* rhombohedral AsF6In [R-3]: DFT (LDA) calculated smallest valence-to-conduction band gap at the same k-point 3.726 eV
* orthorhombic Sb2Se3 [Pnma]: HSE06@PBE calculated smallest valence-to-conduction band gap at the same k-point 1.282 eV [lab value: smallest direct gap 1.17 eV (orthorhombic, 298 K)]
* orthorhombic Al2SSe2 [Imm2], (100) facet, 11.4 Å thin film: DFT-HSE06 calculated smallest valence-to-conduction band gap at the same k-point 3.439 eV
* monoclinic Cu2GeHgS3Te [Cm], (010) facet, 11.9 Å thin film: DFT-r2SCAN calculated smallest valence-to-conduction band gap at the same k-point 0.787 eV
* tetragonal copper indium aluminum selenide (Cu2InAlSe4) [I-42m]: DFT-HSE06 calculated smallest valence-to-conduction band gap at the same k-point 1.214 eV
* orthorhombic rubidium strontium tantalum oxide (RbSr2TaO5) [Immm]: r2SCAN+D3(BJ)-ATM calculated smallest valence-to-conduction band gap at the same k-point 3.994 eV
* tetragonal Br2GeI2Rb2 [I4/mmm], (001) facet, 9.1 Å thin film: DFT-HSE06 calculated smallest valence-to-conduction band gap at the same k-point 1.754 eV
* SrCaAg2As2 [P-3m1], (11-20) surface, 6.7 Å film: HISS calculated smallest valence-to-conduction band gap at the same k-point 0.675 eV
* RaAs2O6 [P-31m]: HISS calculated smallest valence-to-conduction band gap at the same k-point 6.510 eV
* tetragonal Na2O4PTl [I-42m], (100) facet, 14.1 Å thin film: PBEsol+D3(BJ) calculated smallest valence-to-conduction band gap at the same k-point 2.239 eV
* rhombohedral AsGa3InSb3 [R3m], (11-20) facet, 4.3 Å thin film: HISS calculated smallest valence-to-conduction band gap at the same k-point 2.118 eV
* ZrS2Br2 [C2/m], sheet, 2 layers: r2SCAN+D3(BJ) calculated smallest valence-to-conduction band gap at the same k-point 1.820 eV